[BLYP] cubic ordered W0.25Mo0.75 (space group Fm-3m), point defect Fe_Mo (next to 4 Mo and 4 W), with 16.7% iron: net spin magnetic moment per cell = 1.94 μB, maximum atom-resolved spin moment = 2.077 μB
[MACE-MPA-0 (machine-learned potential)] CoPdCuSn (space group P3m1): average volume per atom = 16.9 Å³/atom
[r²SCAN] TiCo (space group Pnma), (010) surface, 10.2 Å film: mean nearest-neighbour distance = 2.354 Å, film thickness measured between the outermost atomic centers = 8.132 Å, shortest interatomic contact = 2.306 Å
[PBEsol] trigonal Fe7Ni2 (0001) surface (space group P-3m1), d_slab = 14.6 Å: surface formation energy = 3.05 J m-2
[r²SCAN] Pd3Tl2Se2 (space group R-3m): D(E) averaged from about 0.4 eV below to about 0.4 eV above E_F = 0.515 states/eV per atom
[PBEsol] trigonal LaRhSn (space group P31m), point defect Bi_Sn, 1 out of 9: ΔE_sub = 0.24 eV
[PET-OMat-S (machine-learned potential)] orthorhombic SnGe6S5Te2 (space group Imm2): highest Γ-point phonon frequency of the simulation cell = 266.8 1/cm
[PBEsol] tetragonal Hf2NiSi2 (100) surface (space group P4/mbm), d_slab = 6.1 Å: surface formation energy = 2.24 J m-2